Computed values

With r2SCAN+rVV10, we obtain for WZ Al₀.₆₇Sc₀.₃₃N(0001) between (0001)-oriented ruthenium plates with no voltage across them (8 cation planes thick, ordered alloy with zigzag chains of the rarer cation, hcp Ru strained to fit the film, abrupt single-domain model, with 1/3 N removed for each outermost cation at its top interface, polarized away from the top interface, at the interface that the polarization points away from) (remark: not checked against measurements) a N_contacts/A for N(film)–Ru(electrode) of 12.1 per nm², a d_min(N_film–Ru_electrode) of 2.17 Å, an average contact length d_avg from nitrogen in the film to ruthenium in the electrode of 2.31 Å, a N_contacts/A for Al(film)–Ru(electrode) of 16.9 per nm², a d_min(Al_film–Ru_electrode) of 2.51 Å and an average contact length d_avg from aluminum in the film to ruthenium in the electrode of 2.69 Å.